| crystal | symmetry | case | functional | remark | E$_{form}$ [eV] |
|---|---|---|---|---|---|
| La$_2$I$_3$Br$_3$ | P3 | neutral bromine-on-iodine antisite defect, 24-atom supercell, elemental reference states | DFT (PBEsol) | - | -0.5 |
| cristobalite-type BPO$_4$ | I-4 | neutral phosphorus monovacancy, 30-atom supercell, elemental reference states | PW91 | doubtful: it includes the strain energy of another functional's geometry | 11.6 |